Computed values

compound	space group	system	theory	remark	result
Ge₄SeS₃	P-1	tantalum substitutional on germanium (TaGe), an ordered alloy, on the 2i site with 3 S neighbours at a mean 2.44 Å, in the growth that favours it most, with chemical potentials relative to the elements of -2.44 eV for Ta and 0 eV for Ge	r2SCAN+rVV10 with HSE06 band edges	not checked against measurements	formation energy with Fermi level at valence band top (charge +3) 1.81 eV; formation energy with Fermi level at valence band top (charge +2) 1.91 eV; formation energy with Fermi level at valence band top (charge +1) 2.30 eV; formation energy with Fermi level at valence band top (charge 0) 3.00 eV; formation energy with Fermi level at valence band top (charge -1) 4.03 eV; formation energy with Fermi level at valence band top (charge -2) 5.38 eV
Al₂SbAs	P-4m2	fluorine substitutional on antimony (FSb), an ordered alloy, in the growth that favours it most, with chemical potentials relative to the elements of -5.22 eV for F and -0.48 eV for Sb	r2SCAN+rVV10 with HSE06 band edges	the defect may not keep this charge in a larger cell; not checked against measurements	formation energy with Fermi level at valence band top (charge -1) 3.86 eV
wurtzite CdSe	-	erbium substitutional on cadmium (ErCd), with chemical potentials relative to the elements of 0 eV for Er and 0 eV for Cd	r2SCAN+rVV10 with HSE06 band edges	the guest's 4f shell is frozen; not checked against measurements	formation energy with Fermi level at valence band top (charge +1) -3.72 eV; formation energy with Fermi level in mid gap -2.92 eV
HfZrO₄	P-1	lithium substitutional on zirconium (LiZr), an ordered alloy, in the growth that favours it most, with chemical potentials relative to the elements of -2.77 eV for Li and -9.04 eV for Zr	r2SCAN with HSE06 band edges	not checked against measurements	formation energy with Fermi level at valence band top (charge -1) 6.01 eV